DFT results

| compound | symmetry | functional | remark | computed minimum vertical band gap [eV] |
|---|---|---|---|---|
| GeSiCSn | Pmn21 | PBEsol | doubtful: the gap is so narrow that the bands may be crossed or inverted | 0.153 |
| Tl2CdGeTe4 | I-42m | PBE | - | 0.476 |